Task: estimate the HSE06 hybrid DFT result for monoclinic TlBa2W2ReO12 (No. 15).
Answer: computed band gap 3.77 eV

Q: What does r2SCAN meta-GGA give for a (0001)-oriented trigonal Li3AcAs2 surface (No. 164)?
A: The ionization energy is 3.42 eV.

Q: What does BEEF-vdW, on RPBE's structures give for a (100)-oriented orthorhombic Ti3Ir2O10 surface (No. 65) (slab: large)?
A: The adsorption energy of OOH by BEEF-vdW is 3.61 eV.

Task: estimate the r2SCAN+rVV10 result for cubic ordered Hg0.125Zn0.875Te (No. 216).
Answer: density 6.02 g/cm³, energy above competing phases 8 meV/atom and cohesive energy 2.49 eV/atom

Q: What does r2SCAN+rVV10 give for orthorhombic Bi3SbSe6 (No. 26)?
A: The computed band gap is 1.09 eV.

Q: What does r2SCAN meta-GGA give for a (107)-oriented tetragonal Ni2Pd2Pt5 surface (No. 139)?
A: The surface energy is 1.78 J/m².

Task: estimate the HSE06 hybrid DFT result for ZnO (P63/m).
Answer: computed band gap 2.72 eV
Experimentally, ZnO (P63mc) has a band gap of 3.37 eV (300 K).

Task: estimate the r2SCAN+U (on a learned potential's structures, which DFT didn't relax again where its forces were small, with any size correction from that potential's own relaxations) result for kagome-staircase nickel orthovanadate (ion: Cu, by: interstitial, directions: 1).
Answer: migration barrier for interstitial Cu along the easiest path 0.72 eV